Within GGA-PBEsol, Ba2AgAs (Fm-3m, cubic) (on the lattice of Sr2AgAs) (remark: doubtful: the gap is so narrow that the bands may be crossed or inverted) is found to have a theoretical energy gap of 0.02 eV.
Hf2CN4 (P-3m1, trigonal) (+2% uniaxial strain along [0001], other dimensions held) was studied in HSE, where its theoretical energy gap equals 3.46 eV.
Within DD-r2SCANH, BeTlAlSe4 (I-4, tetragonal) is found to have a theoretical energy gap of 1.85 eV.
AgSn2Bi3 (Cc, monoclinic) was studied in optB88-vdW, where its theoretical energy gap equals 0.00 eV.
PbMg3TeSSe2 (Cm, monoclinic) was studied in GGA-PBEsol, where its theoretical energy gap equals 1.80 eV.
Within HSE, Zr2V3Al (R-3m, rhombohedral) is found to have a theoretical energy gap of 0.00 eV.
Zr4CN3 (Pm-3m, cubic) was studied in LDA, where its theoretical energy gap equals 0.00 eV.
Within PBE0+SOC, HfCl4 (I41/amd, tetragonal) is found to have a theoretical energy gap of 4.94 eV.
ZnHOF (R3m) (started as R3m) was studied in GW (G0W0@r2SCAN), where its theoretical energy gap equals 6.19 eV. As measured, ZnHOF (Pna21) has an optical gap of 3.25 eV (298 K, indirect transition assumed, UV-Vis Tauc plot).
Within HSE, Sc4Al3N7 (R-3m) is found to have a theoretical energy gap of 1.16 eV.
Within HSE12, NaGaS2 (P-3m1) (on the lattice of NaInS2) is found to have a theoretical energy gap of 2.67 eV.
Within DD-r2SCANH, GaAlB2N4 (Amm2) (-2.25% biaxial strain in the (001) plane, other dimensions held) is found to have a theoretical energy gap of 4.99 eV.